First-principles data

bare a-Al₂O₃ surface, Al atom (in C2H6Al; bonded to 2 C, and to 2 O of the surface) of reacted AlMe2Cl (split into C2H6Al (on Al and O) and Cl (on Al)), coverage 0.90 per nm² by PBEsol ΔSCF on r²SCAN+rVV10 geometries (remark: not checked against measurements; one small patch, and a learned potential made the glass; other products may be lower) -> Al 2p3/2 photoelectron binding-energy shift ΔE_b, taking Al bonded to 2 C and Cl in gaseous AlCl(CH3)2 as zero -0.51 eV